DFT results

monoclinic ordered SnPtS3.5Se0.5 in No. 8, -1.5% uniaxial strain parallel to [100] by optB88-vdW => hole effective mass (harmonic mean over directions) 0.809 mₑ